{"formula": "monoclinic HfO2", "sg": "P21/c", "case": "W on Hf's site next to Zr on Hf's site, charge +1, spin 1/2, about C1 symmetry, nucleus: Hf with 7 O at 2.03 to 2.24 Å, 3.3 Å from the atom with the most spin", "xc": "DD-PBE0 on HSE06 geometries", "remark": "hardly checked against measurements for such a metal; the isotropic part lacks core polarization", "isotropic ¹⁷⁷Hf hyperfine coupling a [MHz]": 9.80, "axial ¹⁷⁷Hf hyperfine coupling b (A∥ = a + 2b) [MHz]": 0.48}